Computed values

PBEsol gives AlScN2 in Pmm2 (remark: doubtful) a mean electronic relative permittivity of 8.302 and a long-wavelength refractive index (mean over directions) of 2.881. PBE gives FePCl in Pmn21 (remark: doubtful) a mean electronic relative permittivity of 20.34 and a long-wavelength refractive index (mean over directions) of 4.510. PBEsol gives CsTl3Sn2Cl12 in P-4m2 a mean electronic relative permittivity of 3.739 and a long-wavelength refractive index (mean over directions) of 1.934. PBEsol predicts that MgZnIn4O8 in F-43m has a mean electronic relative permittivity of 4.380, a long-wavelength refractive index (mean over directions) of 2.093 and a birefringence (extraordinary less ordinary index) of 0.000. PBEsol gives PdNaKH4 in I-4m2 a mean electronic relative permittivity of 3.234, a long-wavelength refractive index (mean over directions) of 1.798 and a birefringence (extraordinary less ordinary index) of -0.050. PBEsol predicts that wolframite-type scandium tantalate has a mean electronic relative permittivity of 5.145 and a long-wavelength refractive index (mean over directions) of 2.268. PBEsol gives CsKH2F4 in I422 a mean electronic relative permittivity of 2.039. PBE gives KTaO3 in R3m a mean electronic relative permittivity of 5.394, a long-wavelength refractive index (mean over directions) of 2.322 and a birefringence (extraordinary less ordinary index) of -0.011. Experiment gives KTaO3 (Pm-3m) an electronic permittivity of 4.592. Experiment gives KTaO3 (cubic perovskite, Pm-3m) a refractive index of 2.24 (single crystal, paraelectric phase). PBEsol gives vacancy-ordered double perovskite cesium tellurium chloride in Fm-3m a mean electronic relative permittivity of 3.399, a long-wavelength refractive index (mean over directions) of 1.844 and a birefringence (extraordinary less ordinary index) of 0.000. PBEsol gives GaYO3 in R3c a mean electronic relative permittivity of 4.521, a long-wavelength refractive index (mean over directions) of 2.126 and a birefringence (extraordinary less ordinary index) of -0.061. PBEsol predicts that In2SeS in Pmn21 has a mean electronic relative permittivity of 12.15 and a long-wavelength refractive index (mean over directions) of 3.486. PBE gives MgZn3O4 in Pm-3m a mean electronic relative permittivity of 4.916, a long-wavelength refractive index (mean over directions) of 2.217 and a birefringence (extraordinary less ordinary index) of 0.000. RPBE gives Al3As2P in Cmc21 a mean electronic relative permittivity of 8.838. PBE gives Zr2BiNaO6 in C2/m a mean electronic relative permittivity of 4.123 and a long-wavelength refractive index (mean over directions) of 2.030. PBE gives CdCa3F8 in Pm-3m a mean electronic relative permittivity of 2.393, a long-wavelength refractive index (mean over directions) of 1.547 and a birefringence (extraordinary less ordinary index) of 0.000. PBEsol predicts that Co2InNa3O6 in C2/m (remark: doubtful) has a mean electronic relative permittivity of 6.528 and a long-wavelength refractive index (mean over directions) of 2.555. PBE predicts that YbMg2SbBi in P3m1 (remark: doubtful) has a mean electronic relative permittivity of 12.74 and a long-wavelength refractive index (mean over directions) of 3.570. PBEsol predicts that Al4AsP3 in P-43m (remark: doubtful) has a mean electronic relative permittivity of 8.588 and a long-wavelength refractive index (mean over directions) of 2.931. PBE gives KRbGeF6 in P3m1 a mean electronic relative permittivity of 2.033, a long-wavelength refractive index (mean over directions) of 1.426 and a birefringence (extraordinary less ordinary index) of -0.018. PBE+D3(BJ) gives Na2BrCl in P4/mmm a mean electronic relative permittivity of 2.728, a long-wavelength refractive index (mean over directions) of 1.652 and a birefringence (extraordinary less ordinary index) of -0.003. PBE gives BST50 in I4mm a mean electronic relative permittivity of 5.939 and a long-wavelength refractive index (mean over directions) of 2.437. When Ba0.5Sr0.5TiO3 (alloy, Pm-3m) is measured, the electronic permittivity is 5.37 (298 K, square of refractive index, film deposited at 0% OMR, refractive index squared) and the refractive index is 2.45 (film, at 470 nm, 298 K). r2SCAN+D4 gives LiNa3F4 in Pm-3m a mean electronic relative permittivity of 1.849, a long-wavelength refractive index (mean over directions) of 1.360 and a birefringence (extraordinary less ordinary index) of 0.000. PBE predicts that GaInB2N4 in Pm has a mean electronic relative permittivity of 6.327. PBEsol gives Sc2InCu3O6 in C2/m a mean electronic relative permittivity of 5.813 and a long-wavelength refractive index (mean over directions) of 2.411.